## C3Ta2Zr2 [C2/m], at p = 1.5 GPa
OFR2 results
near-Fermi-level density of states (DOS, window half-width ≈ 0.2 eV): 0.293 states/eV per atom

## BaTl2Se2O8 [R-3m], +1.8% shear strain between [0001] and [11-20]
r2SCAN results
theoretical smallest valence-to-conduction band gap at the same k-point: 4.556 eV

## GaNi3 [R-3m]
r2SCAN results
net magnetization: 0.21 μB per atom
measured: GaNi3 (Pm-3m): saturation moment per atom 0.122 μB (doped with 1 at.% Fe; printed per Fe atom, magnetization)

## Co2NiPd6 [Fmmm], biaxially strained by -0.75% in the (001) plane
r2SCAN results
volume: 13.7 Å³/atom

## SSc2Y [R-3m]
HSE06 results
stiffness matrix element C13: 33.81 GPa
stiffness matrix element C33: 138.2 GPa
stiffness matrix element C44: 22.92 GPa
Poisson's ratio from the Hill-averaged bulk and shear moduli: 0.292
aggregate compressional wave velocity V_P: 5.325 km s⁻¹
speed of sound (shear waves, polycrystal): 2.886 km s⁻¹

## CSe2 (carbon diselenide) [P42/mnm], at p = 4.5 GPa
PBEsol+D3(BJ)+SOC results
theoretical band gap: 1.04 eV

## TaMnAl2 [P4/mmm], on the lattice of VMnAl2
PBEsol results
net magnetization: 0.49 μB per atom

## CoFe2Nb3 [P4/mmm]
PBEsol results
net magnetization: 0.57 μB per atom

## BiRhSe [P213], biaxially strained by +2% in the (111) plane
PBEsol results
remark: doubtful: the gap is so narrow that the bands may be crossed or inverted
theoretical smallest valence-to-conduction band gap at the same k-point: 0.577 eV

## InPd5 [Cmmm], shear strain of +1.2% between the [010] and [100] directions
optPBE-vdW results
near-Fermi-level density of states (DOS, window half-width ≈ 0.2 eV): 0.904 states/eV per atom

## Au4Ni3 [I4/mmm]
PET-OMat-S (machine-learned potential) results
ΔE_f: 0.05 eV per atom

## LaRh2Si2 [I4/mmm]
PET-OMat-S (machine-learned potential) results
volume: 17.7 Å³/atom

## Ag3S4TiTl [P-43m]
PET-OMAD-S (machine-learned potential) results
volume: 24.7 Å³/atom

## S4SnW [Cm]
r2SCAN+rVV10 results
near-Fermi-level density of states (DOS, window half-width ≈ 0.2 eV): 0.255 states/eV per atom

## Na2ZrF6 [P-31m]
PBEsol results
stiffness matrix element C33: 69.35 GPa
stiffness matrix element C44: 35.35 GPa
Poisson's ratio from the Hill-averaged bulk and shear moduli: 0.278
aggregate compressional wave velocity V_P: 4.767 km s⁻¹
speed of sound (shear waves, polycrystal): 2.642 km s⁻¹
elastic Debye temperature θ_D: 363.4 K

## InLaNi2 [P63/mmc]
PBEsol results
ΔE_f: -0.37 eV per atom

## BaPb4Se5 [Immm]
SOGGA results
remark: doubtful
hole eff. mass (directional harmonic avg.): 0.245 m_0

## BiNb5 [Cmmm]
PBEsol results
theoretical band gap: 0.00 eV

## F6InSb [R-3]
r2SCAN results
volume: 15.8 Å³/atom

## Au2InPd [P3m1], -1.5% uniaxial deformation along [11-20]
r2SCAN results
mean ε_trans: 0.826 %

## cubic Laves phase lanthanum dialuminide
mBEEF results
ΔE_f: -0.55 eV per atom
measured: formation enthalpy -150.7 kJ/mol

## Ge2Pt2Y [P4/nmm]
PET-OMat-S (machine-learned potential) results
remark: doubtful: it relaxed to a cell whose proportions differ from the given one's by over 8%
volume: 18.7 Å³/atom

## Cl6MnRu [C2/m], keeping the MnRuBr6 lattice
LDA results
theoretical band gap: 0.00 eV

## CHfNbSn [P-3m1]
PBEsol+DMFT results
theoretical band gap: 0.00 eV